Calculations on a CrB-type NiB(010)/orthorhombic NiSi(111) junction with r2SCAN+rVV10 yield a work of separation per unit area of 3.17 J/m^2, a smallest cross-interface atomic separation of 1.94 Å and a Φ(film) − Φ(substrate) of 0.490 eV.

With r2SCAN+rVV10 with HSE06 band edges, we obtain for Fdd2 Ag2O3(010) on P21/c TaON(100) a valence band lineup (film measured from the substrate) of -0.590 eV and a conduction band lineup (film measured from the substrate) of -1.97 eV.